Computed values

Crystal & Space group & System & Method & Volume that one added He atom takes up [Å³] & Change of the cell's net moment with one He atom added [μB] \\
\hline
KTi6Ru6Al2Bi2 & P-4m2, No. 115 & He_i center & DFT-r2SCAN & 12.9 & 0.00 \\